Calculations on Ca3Mg4Si4 (Immm, orthorhombic) with LDA yield a mean atomic volume of 20.7 Å3/atom. With PBE, we obtain for CsFe2P2 (I4/mmm, tetragonal) a total magnetic moment per atom of 0.00 μB per atom. With VASP (PBEsol), we obtain for GaAs:C ([C] = 10^15.5 cm⁻³, growth temperature 550 °C, anion share 0.8) a log10 of the hole concentration in cm⁻³ of 16.42, a log₁₀(compensating charge density/cm⁻³) of 12.61 and a μ − μ_sat of 1.02 eV. With HSE06+D3, we obtain for LaSeI (R-3m, rhombohedral) a total magnetic moment per atom of 0.00 μB per atom.